Simulation summary

[rev-vdW-DF2] H/Si(110) (H-capped everywhere but the reacting site), band of the Si-Si stretch of SiH3 bonded to Si (mixed with the Ge-Si stretch of SiH2 bonded to Ge and Si; one mode per cell) at the reacting site after the step Si2H6(g) → Si2H5* + H* (at two bonded surface atoms (bare Ge and bare Ge)), lateral cell size 1.3 nm² (remark: the product may have lower forms): d_avg of the bonds involved in the stretching mode = 2.350 Å
[PBEsol] a-SiO2 with 4.1 surface OH sites per nm², band of the O-C stretch of CH3 bonded to O (mixed with the skeletal bend at Si bonded to C and three O; Si-O stretch of O bonded to C and Si; the higher in wavenumber of 2 such; one mode per cell) at the reacting site after the step O-H* + SiPh(OMe)3 → O-SiPh(OMe)2* + MeOH, lateral cell size 1.5 nm² (remark: one small patch, and a learned potential made the glass; the product may have lower forms): d_avg of the bonds involved in the stretching mode = 1.423 Å